Simulation summary

Task: estimate the DFT (r2SCAN) result for Ca3Ir2C in C2/c.
Answer: absorption of a small sphere in water (400 to 700 nm) 15 μm²/μm³ and absorption of a small sphere in water (700 to 1350 nm) 6.2 μm²/μm³

Q: What does DFT (r2SCAN) give for HfPtIn in P-62c?
A: The absorption of a small sphere in water (400 to 700 nm) is 12 μm²/μm³ and the absorption of a small sphere in water (700 to 1350 nm) is 3.1 μm²/μm³.

Task: estimate the r2SCAN+rVV10 result for AuSn2GeTe4 in P2/m.
Answer: absorption of a small sphere in water (400 to 700 nm) 8.8 μm²/μm³ and absorption of a small sphere in water (700 to 1350 nm) 2.8 μm²/μm³

Task: estimate the DFT (r2SCAN) result for TaMn2FeC in P4/mmm.
Answer: absorption of a small sphere in water (400 to 700 nm) 7.6 μm²/μm³ and absorption of a small sphere in water (700 to 1350 nm) 2.8 μm²/μm³

Q: What does DFT (r2SCAN) give for Ti2NbFe3 in P4/mmm?
A: The absorption of a small sphere in water (400 to 700 nm) is 11 μm²/μm³ and the absorption of a small sphere in water (700 to 1350 nm) is 5.4 μm²/μm³.

Q: What does DFT (r2SCAN) give for HfNi4Al in F-43m?
A: The absorption of a small sphere in water (400 to 700 nm) is 14 μm²/μm³ and the absorption of a small sphere in water (700 to 1350 nm) is 4.9 μm²/μm³.

Task: estimate the DFT (r2SCAN) result for Mg2HfPd2 in Cmmm.
Answer: absorption of a small sphere in water (400 to 700 nm) 27 μm²/μm³ and absorption of a small sphere in water (700 to 1350 nm) 5.1 μm²/μm³

Task: estimate the DFT (r2SCAN) result for Sc3AlO in Cmmm.
Answer: absorption of a small sphere in water (400 to 700 nm) 16 μm²/μm³ and absorption of a small sphere in water (700 to 1350 nm) 5.5 μm²/μm³

Q: What does DFT (r2SCAN) give for ZrTiGe2Sb2 in P4mm?
A: The absorption of a small sphere in water (400 to 700 nm) is 8.4 μm²/μm³ and the absorption of a small sphere in water (700 to 1350 nm) is 4.7 μm²/μm³.

Task: estimate the DFT (r2SCAN) result for BaSrPt2Sn4 in Amm2.
Answer: absorption of a small sphere in water (400 to 700 nm) 16 μm²/μm³ and absorption of a small sphere in water (700 to 1350 nm) 8.9 μm²/μm³

Task: estimate the DFT (r2SCAN) result for SrRhIrGa2 in I-4m2.
Answer: absorption of a small sphere in water (400 to 700 nm) 19 μm²/μm³ and absorption of a small sphere in water (700 to 1350 nm) 3.9 μm²/μm³

Task: estimate the DFT (r2SCAN) result for LaPt5Ge2 in Immm.
Answer: absorption of a small sphere in water (400 to 700 nm) 16 μm²/μm³ and absorption of a small sphere in water (700 to 1350 nm) 5.3 μm²/μm³

Q: What does DFT (r2SCAN) give for Pd2Se in C2/c?
A: The absorption of a small sphere in water (400 to 700 nm) is 18 μm²/μm³ and the absorption of a small sphere in water (700 to 1350 nm) is 4.0 μm²/μm³.

Task: estimate the r2SCAN+rVV10 result for Sr2AgAs2 in C2/m.
Answer: absorption of a small sphere in water (400 to 700 nm) 10 μm²/μm³ and absorption of a small sphere in water (700 to 1350 nm) 1.6 μm²/μm³

Task: estimate the DFT (r2SCAN) result for cubic Laves phase LaRu2.
Answer: absorption of a small sphere in water (400 to 700 nm) 12 μm²/μm³ and absorption of a small sphere in water (700 to 1350 nm) 2.8 μm²/μm³

Task: estimate the DFT (r2SCAN) result for FeZnAl2 in P4/mmm.
Answer: absorption of a small sphere in water (400 to 700 nm) 12 μm²/μm³ and absorption of a small sphere in water (700 to 1350 nm) 4.3 μm²/μm³

Task: estimate the DFT (r2SCAN) result for La2Pt3AuZn4 in P-4m2.
Answer: absorption of a small sphere in water (400 to 700 nm) 22 μm²/μm³ and absorption of a small sphere in water (700 to 1350 nm) 5.2 μm²/μm³

Q: What does DFT (r2SCAN) give for Ti4AuC2S in P-6m2?
A: The absorption of a small sphere in water (400 to 700 nm) is 17 μm²/μm³ and the absorption of a small sphere in water (700 to 1350 nm) is 5.5 μm²/μm³.

Task: estimate the DFT (r2SCAN) result for Zr2TiPt9 in P4/mmm.
Answer: absorption of a small sphere in water (400 to 700 nm) 6.6 μm²/μm³ and absorption of a small sphere in water (700 to 1350 nm) 1.9 μm²/μm³

Task: estimate the DFT (r2SCAN) result for AgNiSe2 in P63/mmc.
Answer: absorption of a small sphere in water (400 to 700 nm) 16 μm²/μm³ and absorption of a small sphere in water (700 to 1350 nm) 8.9 μm²/μm³

Q: What does DFT (r2SCAN) give for Ag3Bi4O12 in Im-3?
A: The absorption of a small sphere in water (400 to 700 nm) is 24 μm²/μm³ and the absorption of a small sphere in water (700 to 1350 nm) is 13 μm²/μm³.

Q: What does DFT (r2SCAN) give for Pd3ZnB in Cc?
A: The absorption of a small sphere in water (400 to 700 nm) is 18 μm²/μm³ and the absorption of a small sphere in water (700 to 1350 nm) is 5.9 μm²/μm³.

Task: estimate the DFT (r2SCAN) result for Sc4RhPt5 in C2/m.
Answer: absorption of a small sphere in water (400 to 700 nm) 16 μm²/μm³ and absorption of a small sphere in water (700 to 1350 nm) 5.0 μm²/μm³

Q: What does DFT (r2SCAN) give for Ti2Co2Ir2ZnIn in P-4m2?
A: The absorption of a small sphere in water (400 to 700 nm) is 8.1 μm²/μm³ and the absorption of a small sphere in water (700 to 1350 nm) is 4.9 μm²/μm³.

Task: estimate the DFT (r2SCAN) result for Zr3RhAl3Si2 in P-62m.
Answer: absorption of a small sphere in water (400 to 700 nm) 12 μm²/μm³ and absorption of a small sphere in water (700 to 1350 nm) 4.5 μm²/μm³

Task: estimate the DFT (r2SCAN) result for CaMg2Pd3 in P4/mmm.
Answer: absorption of a small sphere in water (400 to 700 nm) 33 μm²/μm³ and absorption of a small sphere in water (700 to 1350 nm) 3.9 μm²/μm³

Task: estimate the DFT (r2SCAN) result for Zr3Cu3Al2 in P-62m.
Answer: absorption of a small sphere in water (400 to 700 nm) 15 μm²/μm³ and absorption of a small sphere in water (700 to 1350 nm) 5.8 μm²/μm³

Q: What does DFT (r2SCAN) give for La3NiGa3Sn2 in P-62m?
A: The absorption of a small sphere in water (400 to 700 nm) is 12 μm²/μm³ and the absorption of a small sphere in water (700 to 1350 nm) is 4.2 μm²/μm³.

Task: estimate the DFT (r2SCAN) result for W5Mo in Cmmm.
Answer: absorption of a small sphere in water (400 to 700 nm) 10 μm²/μm³ and absorption of a small sphere in water (700 to 1350 nm) 5.4 μm²/μm³

Q: What does r2SCAN+rVV10 give for GeIrTe4 in C2/m?
A: The absorption of a small sphere in water (400 to 700 nm) is 14 μm²/μm³ and the absorption of a small sphere in water (700 to 1350 nm) is 4.3 μm²/μm³.

Q: What does DFT (r2SCAN) give for MgHf2Nb3N6 in C2/m?
A: The absorption of a small sphere in water (400 to 700 nm) is 27 μm²/μm³ and the absorption of a small sphere in water (700 to 1350 nm) is 3.5 μm²/μm³.

Q: What does DFT (r2SCAN) give for YMg4Ag in Pmma?
A: The absorption of a small sphere in water (400 to 700 nm) is 18 μm²/μm³ and the absorption of a small sphere in water (700 to 1350 nm) is 3.5 μm²/μm³.